Simulation summary

rhombohedral Tl₃AsS₃ in R3m by GGA-PBEsol => electron effective mass 0.31 electron masses